Calculations on a neutral Pd-on-Bi antisite defect (site 2 of 3) in Bi4Pd3CaBa2 (P-4m2, tetragonal) (30-site supercell) with LDA yield a D(E) averaged from about 0.4 eV below to about 0.4 eV above EF of 0.523 states/eV per atom.
With PBEsol, we obtain for In at the Ga position (site 1 of 2) in GaMg2 (P31c, trigonal) (1 of 18 replaced) a D(E) averaged from about 0.4 eV below to about 0.4 eV above EF of 0.344 states/eV per atom.
Calculations on Ag substituting for Rh in RhAl5 (I4/mcm) (25% Ag) with r2SCAN yield a D(E) averaged from about 0.4 eV below to about 0.4 eV above EF of 0.273 states/eV per atom.
With PBEsol, we obtain for Mo substituting for V in VW2GeSi5 (I4mm) (1 in 4) a D(E) averaged from about 0.4 eV below to about 0.4 eV above EF of 0.246 states/eV per atom.
Calculations on Ag at the Au position (next to 5 Au, 4 Sc and 1 V) in Au4VSc (P4/mmm, tetragonal) (1 of 16 replaced) with HSE06 (remark: doubtful: the cells may be in different spin or electronic states, so their differences needn't come from the stated change) yield a D(E) averaged from about 0.4 eV below to about 0.4 eV above EF of 0.269 states/eV per atom, a spin polarization near the Fermi level of -1.50 % and a total spin magnetic moment of the cell of 8.397 μB.
Calculations on Pd6CrMg (P4/mmm, tetragonal) with PBEsol yield a D(E) averaged from about 0.4 eV below to about 0.4 eV above EF of 0.984 states/eV per atom and a highest spin moment of any atom of 2.804 μB.
Calculations on InAuHf (I4/mmm, tetragonal) with PBEsol yield a D(E) averaged from about 0.4 eV below to about 0.4 eV above EF of 0.334 states/eV per atom.
Calculations on Al substituting for Ru in SrRuO3 (I4/mcm) (12.5% Al) with PBEsol+SOC yield a D(E) averaged from about 0.4 eV below to about 0.4 eV above EF of 0.493 states/eV per atom, a total spin magnetic moment of the cell of 12.2 μB, a highest spin moment of any atom of 1.262 μB and a maximum on-site orbital magnetic moment (absolute value) of 0.031 μB.
With HISS, we obtain for AlGaRu2Ta2 (Amm2, orthorhombic) a D(E) averaged from about 0.4 eV below to about 0.4 eV above EF of 0.433 states/eV per atom.
Calculations on La at the Sr position in Sn4Zn3CaSr2 (C222, orthorhombic) (1 of 6 replaced) with r2SCAN yield a D(E) averaged from about 0.4 eV below to about 0.4 eV above EF of 0.221 states/eV per atom.
With PBEsol, we obtain for S at the Se position in Ti3NSe (Cmcm, orthorhombic) (1 of 6 replaced) a D(E) averaged from about 0.4 eV below to about 0.4 eV above EF of 0.621 states/eV per atom.
With r2SCAN+D3(BJ)+SOC, we obtain for Sb at the Se position (site 5 of 8) in Pt5Se8Te2 (P3m1, trigonal) (1 of 24 replaced) a D(E) averaged from about 0.4 eV below to about 0.4 eV above EF of 0.275 states/eV per atom.
Calculations on Ge at the Pt position in AlCuPt2 (P4/mmm, tetragonal) (1 of 16 replaced) with LDA yield a D(E) averaged from about 0.4 eV below to about 0.4 eV above EF of 0.281 states/eV per atom.
With SCAN+rVV10, we obtain for neutral interstitial B in AgPd14Cr (P4/mmm, tetragonal) (32-site supercell) a D(E) averaged from about 0.4 eV below to about 0.4 eV above EF of 1.099 states/eV per atom, a spin polarization near the Fermi level of 25.26 %, a total spin magnetic moment of the cell of 3.618 μB and a highest spin moment of any atom of 3.279 μB.
With LAK, we obtain for neutral interstitial B in InIr7 (Fm-3m, cubic) (32-site supercell) a D(E) averaged from about 0.4 eV below to about 0.4 eV above EF of 0.706 states/eV per atom.
Calculations on YB6 (Pm-3m, cubic) with optB88-vdW yield a D(E) averaged from about 0.4 eV below to about 0.4 eV above EF of 0.120 states/eV per atom.